With rev-vdW-DF2//r2SCAN+rVV10, we obtain for the reaction Ru(EtCp)2 → Ru(EtCp)* + EtCp* (Ru(EtCp)2 = bis(ethylcyclopentadienyl)ruthenium) on a-InGaZnO$_4$ slab with 6.9 surface OH per nm² (lateral cell area: 1.16 nm²) (remark: not checked against measurements; one patch of a glass that a learned potential made; the slab has a lower form) a reaction energy from the separated reactants to the adsorbed products of 0.87 eV.
With rev-vdW-DF2, we obtain for the reaction Rh(CH2CHCH2)(CO)2(g) + AlI3(g) + 1/2 H2(g) → RhAl(s) + CH3CHCH2(g) + 2 CO(g) + 3/2 I2(g) (remark: this method missed its lab check, putting depositions too far uphill) a ΔE$_{elec}$ of reaction of 1.26 eV, a Gibbs free energy change at 200 °C for gaseous reactants and products each at 1 bar of 0.01 eV, a Gibbs free energy change at 300 °C for gaseous reactants and products each at 1 bar of -0.24 eV and a Gibbs free energy change at 400 °C for gaseous reactants and products each at 1 bar of -0.49 eV.
With PBEsol ΔSCF on r2SCAN+rVV10 geometries, we obtain for an S atom (bonded to 3 Ru of the surface) of adsorbed atomic S on bare Ru(0001) (coverage 0.99 per nm²) a S 2p3/2 core-electron binding energy (CEBE) from E$_F$ on a scale anchored to one measured line of 161.70 eV.
With rev-vdW-DF2, we obtain for IrF adsorbed on Ir(211) with a precoverage of 7.3 CO nm⁻² (simulation cell of 1.09 nm² in the surface plane) (remark: this method missed its lab check on clean surfaces; the layer rearranges into a higher form than its reference, and a lower one may exist; the layer has a lower arrangement that the search missed) a ΔE$_f$ (vs. Ir(s), HF(g), H$_2$(g)) of 0.27 eV and a shift in adsorption energy vs. the clean surface (positive if weaker) of 0.51 eV.
With r2SCAN+rVV10, we obtain for Zr(NMe2)4 adsorbed on bare rutile TiO2(110) (associative (non-dissociative) adsorption at 0.87 nm⁻²) (remark: partly dissociated, with a bond stretched by over 18%; the gap nearly closes, so it's sensitive to the cell and method; at best metastable, as a reacted form is lower in r2SCAN+rVV10) a shortest Zr_ads–O_surf bond distance of 2.20 Å, a shortest N_ads–Ti_surf bond distance of 2.09 Å, a largest Δd(Zr-N) on adsorption of 0.398 Å, a largest Δd(C-N) on adsorption of 0.037 Å and a largest Δd(C-H) on adsorption of -0.022 Å.
Calculations on Cu(111)-supported Nb5 cluster (most stable cluster geometry obtained, surface reaction not included) with r2SCAN+rVV10 (remark: this method missed its lab check) yield a binding energy per atom relative to isolated adatoms (positive = bound) of 1.82 eV, a detachment energy of one atom to an isolated adatom of 2.05 eV, a per-atom energy with the bulk metal as zero of 1.52 eV, an average binding energy per atom of the supported cluster, free-atom reference (positive = bound) of 5.24 eV and a dissociation energy into adsorbed 3-atom and 2-atom clusters of 2.19 eV.
With r2SCAN+rVV10, we obtain for an N atom (in C11H24N3Zr; bonded to 2 C and Zr; N-C 1.44 Å, N-Zr 2.08 Å) of reacted ZrCp(NMe2)3 (turned into C11H24N3Zr (with H from the slab, on O)) on amorphous SiO2 with 4.1 OH per nm² (coverage 0.69 per nm²) (remark: one small patch, and a learned potential made the glass; the surface is metastable, as it has a lower form; other products may be lower) a z coordinate relative to the highest non-hydrogen atom of the slab without adsorbate of 2.1 Å.
Calculations on a Ga atom (bonded to 4 O at 1.85 to 1.88 Å) (the lower in coupling of 2 such) in a-Ga$_2$O$_3$ (defect-free quenched configuration #4) with r²SCAN (remark: such values missed their lab check; a learned potential made the glass) yield a ⁷¹Ga quadrupolar coupling constant C_Q of 20.4 MHz and an asymmetry parameter of the nuclear quadrupole interaction of 0.81.
Calculations on a surface O atom (bonded to H and 2 Al, and to Hf of the adsorbate; donating an H bond to O; 1.4 Å below the adsorbate-free surface's top heavy atom) beside intact adsorbed HfF4 on amorphous Al$_2$O$_3$ surface with OH at an areal density of 7.2 nm⁻² (adsorbate coverage of 0.90 per nm²) with HSE06 ΔSCF on r2SCAN+rVV10 geometries (remark: its lab check passed, but had no case like this; one small patch, and a learned potential made the glass; the surface is metastable, as it has a lower form; a bond of the surface opens) yield an O 1s BE (vs. E$_{vac}$ of the adsorbate-free surface, one-point calibration to experiment) of 537.31 eV and an O 1s CLS relative to the substrate component of 1.32 eV.
Calculations on a Ni substitutional (Ni$_{C}$) in C in #227 (charge state -1, 3 unpaired electrons, free-carrier scattering neglected) with PBEsol (partly with r2SCAN force constants) + T-matrix and Boltzmann transport (remark: the same calculation in r2SCAN missed its lab check on dopants that give free carriers; leaves out scattering by the defect's spin or reorientation; from a small supercell, whose images affect the defect strongly) yield a defect concentration n$_d$ that lowers κ$_L$ by 10% at 300 K of 1.6e+18 cm^-3 and a defect concentration n$_d$ that lowers κ$_L$ by 50% at 300 K of 2.5e+19 cm^-3.
With ωB97M-V//ωB97X-D3(BJ), we obtain for the gas-phase dissociative electron attachment e⁻ + BHEt → BEt + H⁻ (remark: not checked against measurements) a 0 K thermochemical threshold energy of 2.35 eV.
With PBEsol on r2SCAN geometries, we obtain for an extra Cd atom in organosilicate glass (SiCOH) with CH2 as a quarter of its bridges (charge 0, mean over cells) (remark: not checked against measurements; the glass is a bond-switching model; a saddle is unconfirmed) a barrier to diffuse 10 Å from its lowest-energy site of 0.91 eV.
With rev-vdW-DF2, we obtain for decomposition of surface-bound cyclo[CH(SiCl$_3$)CHCHCHCH] to surface cyclopentadienyl and surface SiCl$_3$ on TaSi$_2$(10$\bar{1}$2) terminated by Si (remark: not checked against measurements) a reaction energy with each species adsorbed separately of -0.25 eV.
With PBEsol ΔSCF on r2SCAN+rVV10 geometries, we obtain for a Cl atom (bonded to Hf; one of 2 alike) of intact adsorbed HfCl4 on fluorine-terminated m-HfO$_2$(001) with a bridging F density of 7.6 nm⁻² (adsorbate coverage of 0.95 per nm²) (remark: its lab check passed, but had no case like this; one of several forms of this termination; the surface is metastable, as it has a lower form) a Cl 2p3/2 BE (vs. E$_{vac}$ of the adsorbate-free surface, one-point calibration to experiment) of 204.27 eV.
Calculations on the gas-phase ion-pair formation e⁻ + PO2H → PO2⁻ + H⁺ + e⁻ with ωB97M-V//ωB97X-D3(BJ) (remark: not checked against measurements) yield a 0 K thermochemical threshold energy of 13.44 eV.
Calculations on a Si atom (bonded to 1 O at 1.68 Å and 3 Si at 2.34 to 2.40 Å; 2.0 Å from the defect's centre; 2.7 Å into the Si from the interface) at a regular Si-Si bond with added Cl (charge +1; 1.5 Å into the Si from the interface) in a stack of structural model 2 of SiO$_2$ on (001)-oriented Si with HSE06 ΔSCF (remark: atoms' shifts narrowly missed their lab check; one small model of the interface; the named bond stays whole, and another breaks; the frozen core made Si's shifts 12% too large in test molecules) yield a Si 2p CLS vs. the same atom with the defect absent of 0.56 eV.
Calculations on Pt substituting for Si (Pt$_{Si}$) in 4H-SiC (charge-state-specific ground-state geometry) with HSE (remark: the spin is unsure; not checked against measurements) yield a relaxation volume ΔV$_{rel}$ of the 0 charge state of 6.7 Å³, a rate of change of formation energy with (001) in-plane biaxial tensile strain at charge 0 of -145 meV/%, a strain derivative of the defect formation energy for uniaxial stress along [100] (tensile strain positive), charge state 0, minimum over defect orientations of -104 meV/% and a dE_f/dε for uniaxial stress ∥ [100] (ε > 0 in tension, q = 0, max. over orientations) of -34 meV/%.
Calculations on gaseous Cd(OH) (name: hydroxocadmium) with ωB97M-V without VV10//ωB97X-D3(BJ) yield a permanent dipole moment of 2.52 D.
Calculations on monoclinic (P21/c) HfO2 with Bi on 12.5% of the cation sites and compensating vacancies on 3.12% of the O sites (stress-free, one quasi-random Hf28Bi4O62 cell) with HSE (remark: not checked against measurements) yield a direction-averaged optical permittivity of 4.40.
With r²SCAN, we obtain for B on Si's site next to interstitial H in beta-Si3N4 in P63/m (net spin 0 μB at charge 0 and 1 μB at charge -1, in a metastable form at charge 0) (remark: a lower electronic state was found; one charge is never the lowest (negative U); one vibration describes it poorly; from an extrapolated curve; such barriers missed their lab check, and real ones can be far lower) a classical e⁻ capture barrier (CCD curve crossing, q$_{initial}$ = 0) of 0.43 eV, a non-radiative electron-capture barrier by Marcus theory, starting from charge state 0 of 0.39 eV and a Marcus activation energy for hole capture by the defect in charge state -1 of 0.04 eV.
With r²SCAN, we obtain for migration of the B interstitial in ScAl$_3$ in #221 (highest-energy TS for 3D migration, B coordination: 4 Al + 2 Sc) a B Bader charge of -2.86 e and a V$_{Bader}$(B) of 19.9 Å³.
With r2SCAN+rVV10 + harmonic transition-state theory on rescaled rev-vdW-DF2 geometries and vibrations, we obtain for outward B diffusion at the Si-terminated (112) surface of tetragonal MoSi$_2$ (B coverage 1.2 nm⁻², lowest-energy subsurface site (depth ≤ 2.15 Å) → lowest-energy adsorption site) (remark: not checked against measurements) a base-10 logarithm of the rate constant in s⁻¹ at 200 °C of 2.8, a base-10 logarithm of the rate constant in s⁻¹ at 300 °C of 4.6 and a base-10 logarithm of the rate constant in s⁻¹ at 400 °C of 5.9.
With transition-state theory on r2SCAN+rVV10, we obtain for the reaction Mo(PhEt)2 → C16H19Mo* + H* (by C-H scission; Mo(PhEt)2 = bis(ethylbenzene)molybdenum) at a full inhibitor layer of acetylacetone (enol) (bound by Hacac → C5H7O2* + ½ H2; 3.3 per nm²) on bare molybdenum(110) (surface cell area 1.54 nm², p = 10 Pa) (remark: not checked against measurements; with estimated vibrations) a log10 of the first-order pre-exponential factor for reaction of the adsorbed species in s⁻¹ at 250 °C of 12.5 and a decadic logarithm of the rate coefficient in s⁻¹ for reaction out of the adsorbed state at 250 °C of -6.7.
Calculations on an isolated neutral C–Co atom pair (putative electronic ground state) with scalar-relativistic r2SCAN yield an energy separation of the two lowest-lying electronic configurations found at an internuclear distance of 0.35 Å of 0.16 eV, an energy separation of the two lowest-lying electronic configurations found at an internuclear distance of 0.4 Å of 0.33 eV, an energy separation of the two lowest-lying electronic configurations found at an internuclear distance of 0.45 Å of 0.46 eV, an energy separation of the two lowest-lying electronic configurations found at an internuclear distance of 0.5 Å of 0.44 eV, an energy separation of the two lowest-lying electronic configurations found at an internuclear distance of 0.6 Å of 0.57 eV and an energy separation of the two lowest-lying electronic configurations found at an internuclear distance of 1.4 Å of 0.57 eV.
Calculations on layered hexagonal (held flat) ZnO with Ca on 4.17% of the cation sites (stress-free, one quasi-random Zn46Ca2O48 cell) with GGA-PBEsol (remark: the same calculation in HSE06 missed its lab check) yield a calculated band gap E$_g$ (counting any defect levels) of 1.00 eV.
With r2SCAN+rVV10//rev-vdW-DF2, we obtain for Ta(NH$_2$)Cl$_4$* → Ta(NH$_2$)Cl$_3$* + Cl* on the N-terminated ε-TaN(10$\bar{1}$1) surface (remark: the same calculation in rev-vdW-DF2 missed its lab check; a bond is so stretched that an adsorbate may be little more than its pieces) an E$_{TS}$ − E$_{IS}$, with the adsorbed reactant as initial state of 0.05 eV.
Calculations on the etch step H(g) → H (on the site's own Si), with the surface's Si-Si (the named bond) parted (the first reaction of H• near the Si-Si back bond of (*Si)2SiCl2; once the site has reacted with 1 Cl2) on Si(111) with a full layer of Cl, one on each top Si atom (lateral cell area of 1.15 nm²) with rev-vdW-DF2//r2SCAN+rVV10 (remark: not checked against measurements; an adsorbed atom starts beneath the surface; includes the strain of a crowded layer) yield an E$_{ads}$ before reaction (negative = bound) of -0.07 eV.
With r2SCAN-D4//PBE0-D3(BJ), we obtain for the gas-phase reaction Zr(OtBu)4 → Zr(OtBu)3 + OtBu (remark: not checked against measurements) a BDE at 298 K of 459.2 kJ/mol.
Calculations on an In atom (bonded to 5 O; 3.55 Å from the defect) at an O vacancy holding one H (charge -1; as H on metal; the missing O was bonded to 3 In and 1 Zn; nearest metals Ga at 1.6 Å, In at 1.7 Å, In at 2.4 Å, Zn at 3.0 Å and In at 3.6 Å) in amorphous 2:1:1 indium-gallium-zinc oxide with LAK on r2SCAN geometries (remark: such values missed their lab check, which had only other elements; a learned potential made the glass; metals trap two of the electrons, and in HSE06 such forms are almost never as stable as charge +1) yield a C_Q(¹¹⁵In) of -131 MHz.
With LAK on r2SCAN geometries, we obtain for an In atom (neighbours O at 2.05, 2.15, 2.17, 2.21 and 2.21 Å; nearest metal Ga at 2.96 Å; 4.2 Å from the defect) at an O vacancy (charge +1; the missing O was bonded to 2 In and 1 Ga; nearest metals In at 2.0 Å, In at 3.0 Å, Ga at 3.1 Å, Ga at 3.2 Å and Ga at 3.3 Å) in amorphous indium gallium oxide with an atomic In:Ga ratio of 1:1 (remark: a learned potential made the glass; this form is never the stable one in HSE06) a s-orbital spin population in the atom's PAW sphere of 0.002 electrons, a p-orbital spin population in the atom's PAW sphere of 0.001 electrons and a d-projected spin population within the atomic PAW sphere of 0.000 electrons.
With RPBE ΔSCF on r2SCAN+rVV10 geometries, we obtain for a Se atom (bonded to 2 H, and to Ni of the surface) of intact adsorbed H2Se on bare Pnma-NiSi(010) (shortest cell edge along b) (adsorbate coverage of 0.89 per nm²) (remark: its lab check passed, but had no case like this; the thin slab distorts; the surface is metastable, as it has a lower form; its calibration, in a metal, may not carry over; at best metastable, as a reacted form is lower) a Se 3d5/2 core-electron binding energy (CEBE) from E$_F$ on a scale anchored to one measured line of 55.80 eV.
With RPBE//rev-vdW-DF2, we obtain for the reaction cyclo[CCHCHCHCHCH]* → cyclo[CCCHCHCHCH]* + H* on Al-terminated RuAl(100) an E$_{TS}$ − E$_{IS}$, with the adsorbed reactant as initial state of 1.43 eV.